First-principles data

crystal, case, method, remark, result
Ta₂Ti₂O₉ deposited on GaSb, -, r2SCAN with hybrid band edges, a learned potential made the glass; this method failed its lab check, electron barrier 1.053 eV; hole barrier 3.582 eV
cubic PtSn₂(111)/tetragonal InGaP₂(100) [zincblende (110)] interface, -, r2SCAN+rVV10, -, shortest distance across 2.55 Å; interface dipole -0.39 eV
NiSi₀.₅Ge₀.₅(010)/Si₀.₅Ge₀.₅(001) contact with Pt_Ni at the interface, areal density 1.62 × 10¹⁴ cm⁻², r²SCAN, an idealized interface; this method failed its lab check, "energy relative to the main interface site (in place of Si, in the interior of Si0.5Ge0.5) 1.76 eV; energy relative to the main interface site (in place of Ge, in the interior of Si0.5Ge0.5) 1.71 eV; energy relative to the main interface site (in place of Ni, in the second atomic layer of NiSi0.5Ge0.5) 0.00 eV; energy relative to the main interface site (in place of Ni, in the third atomic layer of NiSi0.5Ge0.5) 0.40 eV; energy relative to the main interface site (in place of Ni, in the interior of NiSi0.5Ge0.5) 0.37 eV"
tetragonal Bi₂OS₂(001)/orthorhombic AlInN₂(100) [wurtzite (11-20)] interface, -, r2SCAN+rVV10, -, work of separation 1.53 J/m²; shortest distance across 2.30 Å; interface dipole -0.22 eV
ZrGe on InGaAs2(110), -, r²SCAN, -, interface energy 0.74 J/m²
Na(110)/β-YF3-structured YF₃(001), -, r2SCAN+rVV10 with HSE06 band edges, -, electron barrier 2.27 eV
4H-SiC(0001̄) covered by TiCo₂, -, r2SCAN with HSE06 band edges, this method failed its lab check, electron barrier 1.07 eV; hole barrier 2.07 eV
stannite-type Cu₂CdSnTe₄(103)/cubic CrN(100) interface, -, r2SCAN+rVV10, -, work of separation 0.74 J/m²; shortest distance across 2.69 Å; interface dipole 0.83 eV
hexagonal Hf₂S(0001)/hexagonal CuAlO₂(101̄0) stack, -, r2SCAN+rVV10 with HSE06 band edges, this method failed a lab check: a barrier's change between two metals on one substrate, electron barrier 1.22 eV; hole barrier 2.28 eV
Ir(111) on Ti-ended Ti2SnC(0001) (211 MAX structure), -, r2SCAN+rVV10, this method failed its lab check, work of separation 6.21 J/m²; work of adhesion (at most twice the metal's surface energy) 5.81 J/m²; contact angle 0 degrees
interface of InP with Hg₀.₃₁₂₅Zn₀.₅Mg₀.₁₈₇₅S₀.₅₆₂₅Te₀.₄₃₇₅ on InP(110), -, HSE06 with spin–orbit coupling, -, hole barrier from the first layer into the second 0.110 eV; calculated first layer's gap 1.384 eV; calculated second layer's gap 1.385 eV
ZrSiS contact to single-layer phosphorene, -, r2SCAN+rVV10 with HSE06 band edges, "this method failed a lab check: a barrier's change between two contacts, against spectra", electron barrier 0.84 eV; hole barrier 0.678 eV
interface of β-(Al0.125Ga0.875)2O3 with β-(In0.125Ga0.875)2O3 on β-(In0.125Ga0.875)2O3(010), -, a dielectric-dependent hybrid with spin–orbit coupling, this method failed a lab check: barrier for holes, hole barrier from the first layer into the second 0.104 eV
rhombohedral LiPb(112̄0)/orthorhombic Zn₂SnO₄(010) [spinel (110)] interface, -, r2SCAN+rVV10, -, shortest distance across 1.79 Å; interface dipole -0.44 eV
"HfO₂–crystalline Mo₃Nb interface, with 2 interfacial O atoms per nm²", -, r²SCAN, a learned potential made the glass, work function of the parted electrode 4.292 eV; unrelaxed work of separation 2.914 J/m²
Te in place of Ge or Si at the interface of NiSi0.5Ge0.5(10-1) on Si0.5Ge0.5(111), 1.88×10¹⁴ per cm², HSE06, an idealized interface; the same calculation in r2SCAN failed its lab check, electron barrier 0.42 eV; hole barrier 0.50 eV
P-6m2 MoP(0001) on Pnna SnWO4(010), -, r2SCAN+rVV10, -, shortest distance across 2.08 Å; interface dipole 0.33 eV
hexagonal LaZn₅(101̄0)/hexagonal MoN(101̄1) interface, -, r2SCAN+rVV10, -, work of separation 2.67 J/m²; shortest distance across 2.16 Å; contact potential -0.64 eV
tetragonal Pd₄S(100)/orthorhombic antiperovskite Ba₃GeO(010) interface, -, r2SCAN+rVV10, -, shortest distance across 3.02 Å; interface dipole 3.33 eV
I4/mcm Cr5B3(001) on Cm AlGa3N4(010) [wurtzite (11-20)], -, r2SCAN+rVV10 with HSE06 band edges, this method failed a lab check: a barrier's change between two metals on one substrate, electron barrier 1.08 eV; hole barrier 2.65 eV
"ZrO₂–crystalline ZrN interface, with 4.5 interfacial O atoms per nm²", -, r²SCAN, a learned potential made the glass; this method failed its lab check, effective work function 3.816 eV
HfSiO₄–TaV interface, -, r²SCAN, a learned potential made the glass, work function of the parted electrode 3.804 eV; unrelaxed work of separation 2.496 J/m²
tetragonal VNi₃(112)/hexagonal BN(0001) interface, -, r2SCAN+rVV10, this method failed a lab check: work of separation, work of separation 1.09 J/m²
Sc₂Si₂O₇ deposited on 4H-SiC, -, r2SCAN with hybrid band edges, a learned potential made the glass, hole barrier 2.849 eV